First-principles data

Within DFT (r2SCAN), Cu diffusion along the Σ7 (21-30)[0001] symmetric tilt grain boundary in hcp Ru (remark: this method missed its lab check; may depend on the cell's width) is found to have an activation energy in the easiest direction minus the bulk value of -2.53 eV and a Q$_{gb}$,min − Q$_{bulk}$ + E$_{seg}$ of -3.21 eV.